BiSc3O6 (bismuth scandium oxide) in Ia-3; HSE06 hybrid DFT; volume 13.1 Å^3/atom
KYHfTiO6 in P21/c; r²SCAN+rVV10; volume 13.0 Å^3/atom